Formula & Symmetry & System & Functional & Result \\
\hline
monoclinic AsBi2Ca4O12P & Cm & - & DFT-PBEsol & polycrystalline transverse sound velocity 2.496 km/s; elastic Debye temperature θ_D 342.3 K \\
tetragonal Nb2TaZr & P4/mmm & neutral zirconium-on-tantalum antisite defect (Zr_Ta), supercell of 32 atoms & DFT-HSE06 & density of states within about 0.4 eV of the Fermi energy 1.190 states/eV per atom \\
monoclinic Mn2Ni4Zn3 & C2/m & - & MACE-MPA-0 (machine-learned potential) & VRH shear modulus G 56.51 GPa; VRH-averaged elastic modulus E 149.8 GPa; ν_H 0.325; isotropic aggregate V_P 5.192 km/s; polycrystalline transverse sound velocity 2.643 km/s; elastic Debye temperature θ_D 381.6 K \\
tetragonal BCo (1 1 0) surface & I4_1/amd & 4.1 Å thick film & DFT-r2SCAN & average nearest-neighbor distance 1.876 Å; film thickness t from the outermost nuclear positions 2.866 Å; minimum atomic pair distance r_min 1.763 Å \\
tetragonal CaY8 (1 1 0) surface & I4/mmm & 22.6 Å thick film & PET-MAD-S 1.6 (machine-learned potential) & surface energy σ 1.12 J/m² \\
MgCd4Se5 & - & (010) film, about 9 Å thick ({110} on the underlying cubic axes) & DFT-r2SCAN & CBM depth below vacuum 4.03 eV \\
triclinic InS2Sb3Te4 & P1 & free-standing 2D crystal, 1 monolayer & HISS & ionization energy 6.01 eV \\
triclinic ordered AgGaSe0.75S1.25 & P1 & - & AK13 & reciprocal of the direction-averaged inverse hole effective mass 0.781 mₑ \\